Crystal, Case, Method, Remark, E_seg relative to a substitutional site in bulk Mo (negative if bound) [eV]
Zr at the Σ11 (332)[1-10] symmetric tilt grain boundary in bcc Mo, "substituting for Mo 0.7 Å from the boundary plane, one solute atom per 0.93 nm²", r²SCAN, this method missed its lab check, 0.71